Simulation summary

Se8 Sn2 Ti1 V1 (P1, triclinic) was studied in r2SCAN+D3(BJ), where its electronic density of states near the Fermi level (within about 0.4 eV) equals 0.331 states/eV per atom, its spin polarization near EF equals 31.04 % and its max. atomic spin moment ms equals 1.236 μ_B. Within GGA-PBEsol, an In_Zn center (next to 1 Co, 2 Mg and 9 Zn) in Co1 Mg1 Zn11 (P1̄, triclinic) (1 in 22) is found to have an electronic density of states near the Fermi level (within about 0.4 eV) of 0.363 states/eV per atom. A Ga_Cu center in Al2 Cu1 Ni1 Pt2 Ti2 (P4̄m2, tetragonal) (1 in 4) was studied in GGA-PBEsol, where its electronic density of states near the Fermi level (within about 0.4 eV) equals 0.595 states/eV per atom. A P_N center (site 4 of 4) in Hf2 N7 Ti5 (R3̄m, rhombohedral) (4.76% P) was studied in r²SCAN, where its electronic density of states near the Fermi level (within about 0.4 eV) equals 0.389 states/eV per atom. Within DFT-LDA, Si2 Sn3 (Cm, monoclinic) is found to have an electronic density of states near the Fermi level (within about 0.4 eV) of 0.126 states/eV per atom. A Zn_Pt center in B1 La2 Pd4 Pt2 (I4/mmm, tetragonal) (1 in 8) was studied in HSE, where its electronic density of states near the Fermi level (within about 0.4 eV) equals 0.272 states/eV per atom. Within GGA-PBEsol, Mn substituting for Cu (site 1 of 2) in YbCu2 (P63/mmc) (1 in 24) (remark: doubtful: the average over energy may be far from the value at the Fermi level itself, and can even change the other way) is found to have an electronic density of states near the Fermi level (within about 0.4 eV) of 2.630 states/eV per atom and a spin polarization near EF of -4.32 %. An Agᵢ (q = 0) center in Ag1 Au5 Si1 (P4/mmm, tetragonal) (28-atom cell) was studied in TM, where its electronic density of states near the Fermi level (within about 0.4 eV) equals 0.296 states/eV per atom. Within EV93, Cu3Au-type CrPt₃ is found to have an electronic density of states near the Fermi level (within about 0.4 eV) of 1.131 states/eV per atom, a spin polarization near EF of 56.61 % and a max. atomic spin moment ms of 2.834 μ_B. As measured, it has an ordered moment of 2.22 μB (for Cr, 300 K, ordered alloy). Al substituting for Co in L10 CoPt (P4/mmm) (1 in 16) was studied in GGA-PBEsol, where its electronic density of states near the Fermi level (within about 0.4 eV) equals 1.124 states/eV per atom, its spin polarization near EF equals -55.63 %, its net spin magnetic moment per cell equals 33.13 μ_B and its max. atomic spin moment ms equals 1.903 μ_B. Mo2 Pt1 Ti1 (P4₂/mmc, tetragonal) was studied in r2SCAN+SOC, where its electronic density of states near the Fermi level (within about 0.4 eV) equals 1.070 states/eV per atom. A Nᵢ (q = 0) center in C4 Hf2 Ta1 V1 (R3̄m, rhombohedral) (32-atom cell) was studied in AM05, where its electronic density of states near the Fermi level (within about 0.4 eV) equals 0.327 states/eV per atom. Within GGA-PBEsol, a V_Zn (q = 0) center (12-fold site) in Mg7 Y1 Zn5 (Cm, monoclinic) (26-atom cell) is found to have an electronic density of states near the Fermi level (within about 0.4 eV) of 0.416 states/eV per atom. Au1 Pd4 Sn1 (Pm, monoclinic) was studied in GGA-PBEsol, where its electronic density of states near the Fermi level (within about 0.4 eV) equals 0.513 states/eV per atom. Within r²SCAN, Mg2Pd5Ag2Au3 (C2/m) is found to have an electronic density of states near the Fermi level (within about 0.4 eV) of 0.344 states/eV per atom and an energy relative to the composition-weighted average of Mg₂Pd₅Au₅ and Mg₂Pd₅Ag₅ in their C2/m forms of -16.55 meV/atom. A Hᵢ (q = 0) center in Be12 Pd1 (I4/mmm, tetragonal) (52-atom cell) was studied in r2SCAN+SOC, where its electronic density of states near the Fermi level (within about 0.4 eV) equals 0.144 states/eV per atom. Within HSE, a Lu_Y center (14-fold site) in Ir3 Y5 (P6₃/mcm, hexagonal) (1 in 20) is found to have an electronic density of states near the Fermi level (within about 0.4 eV) of 0.577 states/eV per atom. Within r²SCAN, Ag1 Cu10 Pt1 (I4/mmm, tetragonal) is found to have an electronic density of states near the Fermi level (within about 0.4 eV) of 0.269 states/eV per atom, a polycrystalline shear modulus in the Voigt-Reuss-Hill approximation of 43.70 GPa, a modulus of elasticity (Hill average) of 120.4 GPa, an energy relative to the composition-weighted average of AgCu₅ and PtCu₅ in their P4/mmm forms of -1.063 meV/atom, a Hill-averaged Poisson ratio of 0.377 and a longitudinal wave velocity of the polycrystalline aggregate of 4.578 km/s. Within r²SCAN, a Hᵢ (q = 0) center in C1 Nb1 Sn1 V1 (P3̄m1, trigonal) (32-atom cell) is found to have an electronic density of states near the Fermi level (within about 0.4 eV) of 0.573 states/eV per atom. Within GGA-PBEsol, Ni1 Pt4 (I4/m, tetragonal) is found to have an electronic density of states near the Fermi level (within about 0.4 eV) of 1.552 states/eV per atom, a spin polarization near EF of -16.36 % and a max. atomic spin moment ms of 0.567 μ_B. Hf4 N7 Ti1 V2 (R3m, rhombohedral) was studied in r²SCAN (remark: not the ground state; doubtful), where its electronic density of states near the Fermi level (within about 0.4 eV) equals 0.485 states/eV per atom. In1 La3 Mg2 (C2/m, monoclinic) was studied in SCAN+rVV10, where its electronic density of states near the Fermi level (within about 0.4 eV) equals 0.923 states/eV per atom. Nb1 Rh1 (P4/mmm, tetragonal) was studied in GGA-PBEsol, where its electronic density of states near the Fermi level (within about 0.4 eV) equals 0.858 states/eV per atom. A neutral La vacancy in La2Ir4GeAs3 (P-4m2) (30-atom cell) was studied in r2SCAN+SOC, where its electronic density of states near the Fermi level (within about 0.4 eV) equals 0.509 states/eV per atom.